First-principles data

According to r2SCAN shifted to the HSE06 gap, BaSc2F8 (C2) has a refractive index at long wavelengths of 1.50, an electronic permittivity of 2.25, a refractive index at 589 nm of 1.51, a birefringence at long wavelengths of 0.021, a birefringence at 589 nm of 0.022 and a Abbe number of 85.

According to r2SCAN+rVV10, C24H24Cl2CuN8O10 (P-1) has a distance to the next valence band of its spin of 0.00 eV and a distance to the valence top of the other spin of 0.03 eV.

According to DFT-r2SCAN, Ag2ZnSnS4 (I-4) has an elastic constant (C16) of -0.5 GPa.

At the r2SCAN+U level, monoclinic Cs<sub>2</sub>NaCoF<sub>6</sub> (#12) shows an elastic constant (C46) of 0.6 GPa.

According to r2SCAN+rVV10, orthorhombic BaSrMnSe<sub>3</sub> (#62) has a formation energy of -1.91 eV/atom.

At the DFT-r2SCAN level, orthorhombic ScCo<sub>2</sub>Al (#51) shows a width of hyperbolic range of 0.00 eV and a mean interband ε2 from 800 to 2500 nm of 44.

At the DFT-r2SCAN level, tetragonal Mn<sub>3</sub>CoPt<sub>12</sub> (#123) shows a log moment slope with log volume of 0.37 and a hydrostatic bulk modulus of 232 GPa.

According to r2SCAN+rVV10, monoclinic Ba<sub>6</sub>As<sub>3</sub>S (#14) has a states at the Fermi level per eV per atom of its element (Ba 5d) of 0.38, a states at the Fermi level per eV per atom of its element (As 4s) of 0.011, a states at the Fermi level per eV per atom of its element (As 4p) of 0.088 and a states at the Fermi level per eV per atom of its element (S 3p) of 0.048.

At the DFT-r2SCAN level, GaRhTaO6 (P42nm) shows a sizes of spin moments (with spin-orbit coupling, Rh) of 0.47 μB.

At the DFT-r2SCAN level, tetragonal La<sub>3</sub>In<sub>4</sub>Si (#140) shows a nearest neighbours (In–In) of 2.93 Å and a nearest neighbours (La–Si) of 3.04 Å.

At the DFT-r2SCAN level, orthorhombic CaRu<sub>2</sub>O<sub>6</sub> (#62) shows a volume of 11.6 Å³/atom.

At the r2SCAN+rVV10 level, hexagonal Ba<sub>4</sub>Rh<sub>2</sub>AuZn (#187) shows a shear modulus of 5.0 GPa, a Young's modulus of 13.9 GPa, a Poisson ratio of 0.40, a density of 5.67 g/cm³, a hydrostatic bulk modulus of 19.3 GPa and a universal anisotropy index of 11.